Computed values

| crystal | space group | system | method | remark | result |
|---|---|---|---|---|---|
| Si | - | titanium interstitial, ground-state configuration in each charge state | hybrid DFT (HSE06) | a charge isn't stable at this strain | transition level above the valence band top at +2% biaxial strain in the (001) plane in the most favourable orientation (+1/0) 0.821 eV |
| 3C-SiC | F-43m | boron at the carbon position, ground-state configuration in each charge state | hybrid DFT (HSE06) | the spin is unsure; a charge isn't stable at this strain; not checked against measurements | transition level above the valence band top at +2% biaxial strain in the (001) plane in the most favourable orientation (+1/0) -0.015 eV |
| BN | F-43m | zinc at the boron position, ground-state configuration in each charge state | hybrid DFT (HSE06) | a charge isn't stable at this strain; not checked against measurements | transition level above the valence band top at +2% biaxial strain in the (001) plane in the most favourable orientation (+1/0) -0.099 eV |
| GaP | - | interstitial phosphorus, ground-state configuration in each charge state | hybrid DFT (HSE06) | it may have changed its form; a charge isn't stable at this strain; not checked against measurements | transition level above the valence band top at +2% biaxial strain in the (001) plane in the most favourable orientation (0/-1) 1.047 eV |
| c-BAs | - | hydrogen interstitial neighboring a vacant boron site, ground-state configuration in each charge state | hybrid DFT (HSE06) | it may have changed its form; not checked against measurements | transition level above the valence band top at +2% biaxial strain in the (001) plane in the most favourable orientation (0/-1) 0.436 eV |
| zinc-blende GaAs | F-43m | interstitial O, in its lowest form at each charge | hybrid DFT (HSE06) | it may have changed its form; a charge isn't stable at this strain | transition level above the valence band top at +2% biaxial strain in the (001) plane in the most favourable orientation (0/-2) 1.169 eV; transition level above the valence band top at +1% strain under uniaxial stress along [110] in the most favourable orientation (0/-2) 1.260 eV |